Simulation summary

La2O in #123 by GGA-PBEsol -> DOS within ~0.4 eV of EF 0.887 states/eV per atom
TaNbCo5Ni in #123 by r2SCAN-L -> DOS within ~0.4 eV of EF 0.866 states/eV per atom
Ba2Mg4InGa3 in P-4m2, Zn substituting for In, 1 in 4 by optB88-vdW -> DOS within ~0.4 eV of EF 0.649 states/eV per atom
TiIr2Al8 in #71, Pb-on-Al substitution (Pb_{Al}) (next to 7 Al, 3 Ir and 1 Ti), 6.25% Pb substitution by r²SCAN (remark: doubtful: the average over energy may be far from the value at the Fermi level itself, and can even change the other way) -> DOS within ~0.4 eV of EF 0.239 states/eV per atom
FeSi-type PdGa, Sn-on-Ga substitution (Sn_{Ga}), 1 out of 16 by HISS -> DOS within ~0.4 eV of EF 0.195 states/eV per atom
Pd2In in #62, Au-on-Pd substitution (Au_{Pd}) (site 1 of 2), 1 out of 16 by HSE03 -> DOS within ~0.4 eV of EF 0.305 states/eV per atom
Si5C in #164 by GGA-PBEsol -> DOS within ~0.4 eV of EF 0.148 states/eV per atom
Zr6MnIn2 in #189 by DFT-LDA -> DOS within ~0.4 eV of EF 1.120 states/eV per atom
EuC2 in I4/mmm by r²SCAN -> DOS within ~0.4 eV of EF 1.890 states/eV per atom, spin polarization around the Fermi energy 94.43 %, largest atomic spin magnetic moment 6.639 μ_B
In7Sn3 in P63mc, Hg substituting for In (6-fold site), 1 in 28 by HSE -> DOS within ~0.4 eV of EF 0.457 states/eV per atom
Ta4NbMo3 in #47, neutral interstitial O (O_{i}), supercell of 32 atoms by HSE -> DOS within ~0.4 eV of EF 0.652 states/eV per atom
Sr2CuNi3Sb4 in C222, Co substituting for Ni (5-fold site), 1 in 9 by r²SCAN -> DOS within ~0.4 eV of EF 0.504 states/eV per atom
Pt7AlGe2 in #139 by r²SCAN -> DOS within ~0.4 eV of EF 0.402 states/eV per atom
MgCd3Te4 in #221 by r²SCAN -> DOS within ~0.4 eV of EF 0.388 states/eV per atom, ΔH_mix relative to CdTe (Fm-3m) and MgTe (Fm-3m) 8.075 meV atom⁻¹
Cr2In4SeS7 in Cm by GGA-PBEsol -> DOS within ~0.4 eV of EF 0.318 states/eV per atom, spin polarization around the Fermi energy -6.55 %, largest atomic spin magnetic moment 2.807 μ_B, ΔH_mix relative to CrIn2Se4 (Imma) and CrIn2S4 (Imma) 1.251 meV atom⁻¹
C54 titanium disilicide in #70, Mg-on-Ti substitution (Mg_{Ti}), 25% Mg substitution by HSE (remark: doubtful: the average over energy may be far from the value at the Fermi level itself, and can even change the other way) -> DOS within ~0.4 eV of EF 0.266 states/eV per atom
Ca2Ir3Si in #166, neutral interstitial H (H_{i}), supercell of 24 atoms by TASK -> DOS within ~0.4 eV of EF 0.471 states/eV per atom
Pd3Ni3Sn2 in #47, neutral Pd-site vacancy (V_{Pd}) (next to 6 Ni, 2 Pd and 4 Sn), supercell of 32 atoms by r²SCAN -> DOS within ~0.4 eV of EF 0.683 states/eV per atom
Mg2ZrRh in #12 by GGA-PBEsol -> DOS within ~0.4 eV of EF 0.575 states/eV per atom
Sc3RuAl3Sn2 in P-62m by HSE -> DOS within ~0.4 eV of EF 0.195 states/eV per atom
Ru3Rh2Co5 in #156, Au-on-Co substitution (Au_{Co}) (site 3 of 5), 6.67% Au substitution by r²SCAN -> DOS within ~0.4 eV of EF 1.115 states/eV per atom, spin polarization around the Fermi energy -11.31 %, M_tot per cell 26.72 μ_B, largest atomic spin magnetic moment 2.049 μ_B
W2Mo13 in #2 by HSE -> DOS within ~0.4 eV of EF 0.446 states/eV per atom
Sc5Cu2 in C2/c, neutral Cu interstitial, 28-atom cell by r²SCAN -> DOS within ~0.4 eV of EF 0.891 states/eV per atom
TiTa5W6 in #12, neutral W-site vacancy (V_{W}) (next to 6 Ta and 2 Ti), supercell of 24 atoms by GAM -> DOS within ~0.4 eV of EF 1.038 states/eV per atom
Y2Pt2Sn in #127 by BEEF-vdW -> DOS within ~0.4 eV of EF 0.506 states/eV per atom
rhombohedral barium bismuth oxide, Mg-on-Bi substitution (Mg_{Bi}) (site 1 of 2), 25% Mg substitution by GGA-PBEsol -> DOS within ~0.4 eV of EF 0.052 states/eV per atom
Co2CuSi2 in P4/mbm by HSE -> DOS within ~0.4 eV of EF 0.211 states/eV per atom
PtCu6Zn in P4/mmm, neutral Cu vacancy (site 2 of 2), 32-atom cell by GGA-PBEsol -> DOS within ~0.4 eV of EF 0.301 states/eV per atom
BaPtIn3 in #129 by r²SCAN -> DOS within ~0.4 eV of EF 0.468 states/eV per atom
Pd3In in #221, Ge-on-In substitution (Ge_{In}), 1 out of 8 by optPBE-vdW -> DOS within ~0.4 eV of EF 0.766 states/eV per atom
PtCu2Ag3 in #8 by r²SCAN -> DOS within ~0.4 eV of EF 0.306 states/eV per atom, ΔH_mix relative to PtCu5 (C2/m) and PtAg5 (C2/m) 66.67 meV atom⁻¹
permingeatite (Cu3SbSe4), Pb-on-Cu substitution (Pb_{Cu}) (site 2 of 2), 8.33% Pb substitution by GGA-PBEsol -> DOS within ~0.4 eV of EF 0.447 states/eV per atom